{"formula": "Ba2Ca4Bi3F2", "sg": "I4/mmm", "case": "neutral H interstitial, 33-atom cell", "xc": "r2SCAN+SOC", "D(E) averaged from about 0.4 eV below to about 0.4 eV above EF [states/eV per atom]": 0.432}